First-principles data

formula; symmetry; case; theory; remark; result; experiment
orthorhombic ordered In0.5Al0.5As0.375Sb0.625; Fmm2; neutral antisite As on the Al sublattice (next to 2 As and 2 Sb), calculated in a cell of 32 atoms; r²SCAN; -; "mean outward shift of the defect site's first shell of neighbours 0.113 Å; largest shift of a host atom 0.170 Å"; -
tetragonal FrLiHgS2; I-4m2; neutral Li vacancy, 25-atom host supercell, chemical potentials taken from the elemental phases; HSE; doubtful: it includes the strain energy of another functional's geometry; formation energy 3.5 eV; -
orthorhombic ordered Hf0.5Zr0.5Se5; Amm2; -; vdW-DF3-opt1; -; volume 26 Å³/atom; -
cubic Mn5Ge3; Im-3m; -; TM; -; net magnetic moment 0.6 μB/atom; Mn5Ge3 (Mn5Si3 type, P63/mcm): saturation moment per atom = 1.56 μB